Calculated properties

Within PBEsol, Zn2Sb2O7 (C2/c) is found to have a bulk modulus of 59 GPa.

β-TiBr3 (P63/mcm) was studied in optB86b-vdW, where its net spin moment equals 0.05 μB/atom.